Simulation summary

According to r2SCAN+rVV10, a (2 0 1̄)-oriented Tb₂OCl₃ surface in C2/m (remark: 4f levels left out) has an ionisation energy of 3.9 eV.
According to r2SCAN+U, sarcopside-type Ni3(PO4)2 in P21/c has a ΔEf of -2.0 eV atom⁻¹.
At the DFT-HSE06 level, neodymium oxytelluride in I4/mmm (remark: 4f levels left out) shows a calculated electronic band gap of 2.2 eV.
At the DFT-PBEsol level, a (1 0 1)-oriented MnP-type tungsten phosphide surface shows a surface energy σ of 1.8 J/m².
At the Boltzmann equation in r2SCAN level, Cu2InAlO4 in P-3m1 shows a fraction of the phonon thermal conductivity carried by interband tunneling at 300 K (r2SCAN BTE) of 1.57 %, a ratio of largest to smallest principal lattice thermal conductivity at 300 K from the phonon Boltzmann equation at the r²SCAN level of 1.83, a worst-direction phonon thermal conductivity kph at 300 K (Boltzmann transport, r2SCAN) of 12.48 W/m·K, a mean fractional phonon linewidth at T = 300 K from r²SCAN Boltzmann transport calculations of 1.93 % and a r²SCAN-calculated mean κph at 300 K of 15.9 W/m·K.
According to r2SCAN, from the Fermi surface, HgSr₂N in Cmcm has a ⟨ħω_p⟩ of 2.63 eV.
At the r2SCAN+U level, Fe4Ti2O9 in P1 shows a calculated electronic band gap of 1.4 eV.
At the Boltzmann equation in the hybrid HSE06 level, Mn(SeO3)2 in P21/c shows a relative coherence contribution to the lattice thermal conductivity at 300 K (BTE, HSE06) of 2.17 % and a HSE06-BTE average phonon linewidth normalized by frequency at 300 K of 1.16 %.
At the DFT-r2SCAN level, Mo₂Ti₂C₃ in C2/m shows a volume per atom of 11 Å³/atom.
At the r2SCAN+U level, the (010) surface of LiNiAsO4 in Imma shows a surface energy σ of 1.2 J/m².
At the r2SCAN, with independent particles level, bcc niobium metal shows a film k at 365 nm of 3.01 and a film n at 365 nm of 2.61.
According to r2SCAN+rVV10, Sn3S2Br2 in C2/m has a shear modulus of elasticity of 15 GPa and an E of 39 GPa.